Crystal, Space group, Theory, p-type doping limit above the VBM [eV], n-type doping limit below the conduction band minimum [eV]
Cs2SiSb2, Ibam, "the study of doping limits (r²SCAN+rVV10, against HSE06's band edges)", -0.77, -0.38